DFT results

[ωB97M-V//r2SCAN+rVV10] amorphous Al2O3 with 7.2 OH per nm², reaction Mo(MeCp)(CO)2(NO) → Mo(MeCp)(CO)(NO)* + CO (Mo(MeCp)(CO)2(NO) = dicarbonyl(methylcyclopentadienyl)(nitrosyl)molybdenum) at a full inhibitor layer of aniline (bound by aniline + OH* → C6H6N* + H2O; 4.5 per nm²), less one molecule per cell,, 1.11 nm² cell (remark: not checked against measurements; one patch of a glass that a learned potential made; the slab has a lower form): reaction energy (from the separated reactants to the separated products) = 1.21 eV
[rev-vdW-DF2] the reaction CH3C(CH)O* + O* → CH3C(C)O* + OH* on Cu(111) (remark: not checked against measurements): reaction energy (each species adsorbed separately) = 0.27 eV
[r2SCAN+rVV10//rev-vdW-DF2] the reaction SiCl3CH3* → SiCl2CH3* + Cl* on Ru/Si-terminated CsCl-type RuSi(110) (remark: not checked against measurements): reaction energy (each species adsorbed separately) = -0.75 eV
[HSE06-D3(BJ)//r2SCAN+rVV10] amorphous Si3N4 film surface with NH2 and NH site densities of 4.3 and 4.3 nm⁻², respectively, reaction aniline → NHPh* + H* (by N-H scission, opening one of the surface's Si-N bonds), 1.16 nm² periodic slab model (remark: not checked against measurements; its edge-sharing tetrahedra may be unusually reactive; one patch of a glass that a learned potential made; the slab has a lower form): reaction energy (from the separated reactants to the adsorbed products) = -0.81 eV